DFT results

We ran HSE06 on Cu2TlInS4 (I-4) and found that its calculated energy of the lowest unoccupied state relative to the highest occupied state is 0.537 eV.
When a substitutional N impurity at the O site in K4IrO4 (C2/m) (1 in 16) is calculated with PBEsol, the calculated energy of the lowest unoccupied state relative to the highest occupied state is 0.295 eV.
When Cl substituting for S (next to 3 Sn) in HfSnSSe3 (P3m1) (1 in 6) is calculated with optB88-vdW, the calculated energy of the lowest unoccupied state relative to the highest occupied state is 0.000 eV.
When In6NP2As3 (P1) is calculated with mBEEF, the calculated energy of the lowest unoccupied state relative to the highest occupied state is 0.000 eV.
When a substitutional P impurity at the Te site in skippenite (Bi2Se2Te) (R-3m) (1 in 7) is calculated with HSE06+D3(BJ), the calculated energy of the lowest unoccupied state relative to the highest occupied state is 0.000 eV.
When a neutral S vacancy in Ba4Bi2S (C2/m) (28-atom cell) is calculated with PBEsol (remark: doubtful: the moment doesn't fit the electron count, so bands are partly filled on this k-mesh), the calculated energy of the lowest unoccupied state relative to the highest occupied state is 0.000 eV.
When a substitutional Pd impurity at the vanadium site in zircon-type ScVO4 (1 in 8) is calculated with HSE06, the calculated energy of the lowest unoccupied state relative to the highest occupied state is 1.824 eV, the net spin magnetization integrated over the cell is 1 Bohr magnetons and the maximum site-projected spin moment is 0.337 Bohr magnetons.
When a neutral Ga-on-Cu antisite defect in chalcopyrite CuGaSe2 (I-42d) (32-atom cell) is calculated with PBEsol, the calculated energy of the lowest unoccupied state relative to the highest occupied state is 0.000 eV.
We ran r2SCAN-L on a 2D slab of ZrTiSe2Te2 and found that its calculated energy of the lowest unoccupied state relative to the highest occupied state is 0.000 eV.
When a neutral Sb vacancy defect (site 3 of 5) in Ga4AlSb5 (Cm) (30-atom cell) is calculated with PBEsol, the calculated energy of the lowest unoccupied state relative to the highest occupied state is 0.000 eV.
We ran revTPSS on Si substituting for O in SrRu2O6 (P-31m) (5.56% Si) (remark: doubtful: the moment doesn't fit the electron count, so bands are partly filled on this k-mesh) and found that its calculated energy of the lowest unoccupied state relative to the highest occupied state is 0.000 eV.
We ran HSE06 on Al substituting for Ge in GeBiTe3 (P-1) (1 in 6) and found that its calculated energy of the lowest unoccupied state relative to the highest occupied state is 0.000 eV.
When a substitutional As impurity at the Se site (next to 2 Hg and 2 Zn) in CdHg2Zn2Se5 (F222) (1 in 15) is calculated with PBEsol, the calculated energy of the lowest unoccupied state relative to the highest occupied state is 0.000 eV.
We ran r2SCAN on W substituting for Ti in Ti3Al (P63/mmc) (1 in 18) and found that its calculated energy of the lowest unoccupied state relative to the highest occupied state is 0.000 eV.
We ran HSE06 on Ga2BiSbO8 (Cmmm) and found that its calculated energy of the lowest unoccupied state relative to the highest occupied state is 1.645 eV.
When Cu substituting for Zn in Zn2AlNO2 (Cmc21) (1 in 12) is calculated with HSE06, the calculated energy of the lowest unoccupied state relative to the highest occupied state is 2.589 eV, the net spin magnetization integrated over the cell is 1 Bohr magnetons and the maximum site-projected spin moment is 0.694 Bohr magnetons.
When a neutral Te vacancy defect in Mg2CdTeO6 (R3) (40-atom cell) is calculated with HSE06, the calculated energy of the lowest unoccupied state relative to the highest occupied state is 2.231 eV, the net spin magnetization integrated over the cell is 6 Bohr magnetons and the maximum site-projected spin moment is 0.755 Bohr magnetons.
When a neutral Te vacancy defect (3-fold site) in TeAs2 (P-3m1) (63-atom cell) is calculated with LDA, the calculated energy of the lowest unoccupied state relative to the highest occupied state is 0.000 eV.
We ran HSE06 on Ag substituting for Cu (site 2 of 2) in Cu3V2O8 (P21/c) (1 in 6) (remark: not the ground state) and found that its calculated energy of the lowest unoccupied state relative to the highest occupied state is 2.000 eV, its net spin magnetization integrated over the cell is 4 Bohr magnetons and its maximum site-projected spin moment is 0.742 Bohr magnetons.
We ran OFR2 on a neutral Se vacancy in Pb7SnS4Se4 (P2/m) (32-atom cell) and found that its calculated energy of the lowest unoccupied state relative to the highest occupied state is 0.000 eV.
When a neutral Ga vacancy defect (next to 4 Sb) in In2Ga3As3Sb2 (I-4m2) (30-atom cell) is calculated with WC, the calculated energy of the lowest unoccupied state relative to the highest occupied state is 0.000 eV.
We ran PBEsol on a substitutional Cd impurity at the In site (next to 3 As and 1 P) in In4GaP2As3 (C2) (1 in 12) and found that its calculated energy of the lowest unoccupied state relative to the highest occupied state is 0.000 eV.
We ran PBEsol on a substitutional Ge impurity at the As site (site 1 of 2) in Rb2As2SSe3 (P1) (1 in 8) and found that its calculated energy of the lowest unoccupied state relative to the highest occupied state is 0.311 eV.
When CuI2O6 (P21/m) is calculated with DD-RSH-CAM, the calculated energy of the lowest unoccupied state relative to the highest occupied state is 5.340 eV and the maximum site-projected spin moment is 0.889 Bohr magnetons.